Calculated properties

rev-vdW-DF2 predicts that gaseous Mo(C9H14Si)2 (C9H14Si has SMILES C[Si](C)(C)c1ccccc1) (from the crystal with space group P212121, 4 formula units per primitive cell, hypothetical packing copied from the Cr analogue) has a dipole moment of 0.18 D and a mean Mo-C bond length of 2.282 Å. ωB97X-D3(BJ) predicts that gaseous TiH(N(CH3)2)Cl2 has a dipole moment of 4.10 D.